Computed values

Formula	Symmetry	Case	Method	Remark	Defect formation energy [eV]
La2VPt3Si4	P-4m2	neutral Si-on-Pt antisite defect (5-fold site), 30-atom simulation cell, with respect to the elemental phases	MACE-MPA-0 (machine-learned potential)	-	1.76
CaW2B6	Immm	neutral Ca-on-W antisite defect, 27-atom simulation cell, with respect to the elemental phases	rev-vdW-DF2	doubtful: it includes the strain energy of another functional's geometry	3.57
TaMoSe4	-	neutral Mo-on-Ta antisite defect in a sheet, 36-atom simulation cell, with respect to the elemental phases	r²SCAN+SOC	doubtful: it includes the strain energy of another functional's geometry	0.50
Sn2GeSi	P-6m2	neutral Sn vacancy (next to 3 Ge and 1 Sn), 32-atom cell, from the pure elements	DFT-HSE06	doubtful: it includes the strain energy of another functional's geometry	2.99
CaCu6As2	P4/mmm	neutral As-on-Cu antisite defect (12-fold site), 36-atom simulation cell, with respect to the elemental phases	DFT-HSE06	doubtful: it includes the strain energy of another functional's geometry	-0.59
MgGa5	C2/m	neutral Mg-on-Ga antisite defect (site 1 of 3), 36-atom supercell, Mg-rich conditions	DFT-PBEsol	-	-0.28
Co3Cu3Te8	R-3m	neutral Co monovacancy, 28-atom simulation cell, with respect to the elemental phases	DFT-PBEsol	-	1.25
Pb7HgTe8	Pmmm	neutral Pb monovacancy (site 4 of 4), 32-atom simulation cell, with respect to the elemental phases	DFT-PBEsol	-	1.89